Simulation summary

crystal, system, method, remark, "Al 2p3/2 binding energy (referenced to the vacuum level of the adsorbate-free surface, calibrated to one measured line) [eV]"
clean α-Al₂O₃(0001), "surface Al atom (bonded to 3 O, and to Cl of the adsorbate; 0.4 Å above the adsorbate-free surface's top heavy atom; one of 3 alike) beside reacted NbCl5 (split into Cl4Nb (on Al and O) and Cl (on Al)), coverage 0.73 per nm²", r2SCAN ΔSCF on r2SCAN+rVV10 geometries, "its lab check passed, but had no case like this; its calibration, in a metal, may not carry over; other products may be lower", 79.01